Compound & Space group & System & Functional & Remark & Result \\
\hline
wurtzite GaN & P63mc & Hf on Ga's site & DD-RSH-CAM & a further charge may be stable; this method missed its lab check & most positive stable charge 1 e; lowest thermodynamically stable charge state 0.00 e \\
ordered Hf0.5Zr0.5O2 & Cmmm & zirconium-site gallium (GaZr) & r²SCAN with HSE06 band edges & a further charge may be stable; this method missed its lab check & most positive stable charge 2 e; lowest thermodynamically stable charge state -1 e \\
cubic scandium(III) oxide & Ia-3 & scandium-site germanium (GeSc), lattice site of multiplicity 8 and Wyckoff letter a, bonded to 6 O, bond lengths averaging 2.12 Å & DD-RSH-CAM & this method missed its lab check & most positive stable charge 1 e; lowest thermodynamically stable charge state -1 e \\
monoclinic HfO2 & P21/c & Ta on Hf's site & HSE06 & this method missed its lab check & most positive stable charge 1 e; lowest thermodynamically stable charge state -1 e \\
beta-Ga2O3 & C2/m & Sb on Ga's site, on the 4i site with 6 O neighbours at a mean 2.00 Å & DD-RSH-CAM & a further charge may be stable & most positive stable charge 2 e; lowest thermodynamically stable charge state 0.00 e \\
ferroelectric orthorhombic zirconium oxide & - & interstitial lithium (Li_i) & DD-RSH-CAM & the carriers may be the host's own; a lower state may be missing; a further charge may be stable; this method missed its lab check & most positive stable charge 1 e; lowest thermodynamically stable charge state 0.00 e \\
4H-silicon carbide & - & carbon-site beryllium (BeC), lattice site of multiplicity 2 and Wyckoff letter a, bonded to 4 Si, bond lengths averaging 1.89 Å & DD-RSH-CAM & a further charge may be stable & most positive stable charge 4 e; lowest thermodynamically stable charge state -2 e \\
In3AlAs4 & P-43m & Sb on Al's site, an ordered alloy & HSE06 & a further charge may be stable & most positive stable charge 2 e; lowest thermodynamically stable charge state 0.00 e \\
indium(III) arsenide & - & interstitial potassium (K_i) & HSE06 & a lower state may be missing; this method missed its lab check & most positive stable charge 1 e; lowest thermodynamically stable charge state 0.00 e \\
rhombohedral antimony tritelluride & - & tellurium-site phosphorus (PTe), 6c site, 3-fold coordinated by antimony, average site–Sb distance 3.00 Å & HSE06 & this method missed its lab check & most positive stable charge 0.00 e; lowest thermodynamically stable charge state -1 e \\
gallium(III) arsenide & - & interstitial hydrogen (H_i) & DD-RSH-CAM & this method missed its lab check & most positive stable charge 1 e; lowest thermodynamically stable charge state -1 e \\
tantalum(V) nitride & Cmcm & nitrogen-site hydrogen (HN), 8f Wyckoff site, 3 Ta neighbours, mean distance 2.01 Å & DD-RSH-CAM & a further charge may be stable & most positive stable charge 2 e; lowest thermodynamically stable charge state 0.00 e \\
zinc orthostannate & P4122 & zinc-site gallium (GaZn), lattice site of multiplicity 4 and Wyckoff letter a, bonded to 6 O, bond lengths averaging 2.13 Å & HSE06 & a further charge may be stable; this method missed its lab check & most positive stable charge 1 e; lowest thermodynamically stable charge state 0.00 e \\
gallium(III) phosphide & - & gallium-site chromium (CrGa) & HSE06 & this method missed its lab check & most positive stable charge 1 e \\
indium gallium zinc oxide & R3m & indium-site cerium (CeIn) & DD-RSH-CAM & a further charge may be stable; not checked against measurements & most positive stable charge 1 e; lowest thermodynamically stable charge state 0.00 e \\
aluminum arsenide & - & aluminum-site lithium (LiAl) & DD-RSH-CAM & a further charge may be stable & most positive stable charge 0.00 e; lowest thermodynamically stable charge state -2 e \\